Computed values

Q: What does r²SCAN + SOC give for Pt3Rh2Fe3 (#71)?
A: The Rh orbital moment for magnetization along the a axis is 0.033 μ_B and the local orbital moment on Rh for spin quantisation along the c axis is 0.049 μ_B.

Q: What does r²SCAN with HSE06 band edges give for a Ca interstitial in ordered Sr0.5Ca0.5O (#141) (in the growth that favours it most) (remark: further charges may be stable)?
A: The E_form at the VBM (q = +2) is -2.48 eV.

Q: What does r²SCAN + SOC give for Fe3Ti (#63)?
A: The magnetic anisotropy constant K is 0.31 MJ/m³, the magnetic anisotropy energy (MAE) is 0.033 meV per magnetic atom, the anisotropy field Ba is 0.62 T, the dimensionless magnetic hardness (κ) is 0.49 and the theoretical maximum energy product is 324 kJ/m³.

Task: estimate the DFT-r2SCAN result for KHTeOF4 (#4).
Answer: rms vibrational amplitude of potassium along a single axis at T = 0 K 0.066 angstrom, rms vibrational amplitude of hydrogen along a single axis at T = 0 K 0.137 angstrom, rms vibrational amplitude of tellurium along a single axis at T = 0 K 0.043 angstrom, rms vibrational amplitude of oxygen along a single axis at T = 0 K 0.070 angstrom and rms vibrational amplitude of fluorine along a single axis at T = 0 K 0.079 angstrom